crystal  symmetry  case  theory  remark  defect formation energy of the +2 charge state for EF at the valence band edge [eV]  defect formation energy of the +1 charge state for EF at the valence band edge [eV]  defect formation energy of the 0 charge state for EF at the valence band edge [eV]  defect formation energy of the -1 charge state for EF at the valence band edge [eV]  defect formation energy of the -2 charge state for EF at the valence band edge [eV]
C1 O5 Sr3  I4/mcm, #140  Va(Sr), site 8h at 0.18 0.68 0, in the growth that favours it most  r2SCAN with HSE06 band edges  further charges may be stable  1.22  2.01  2.84  3.65  4.91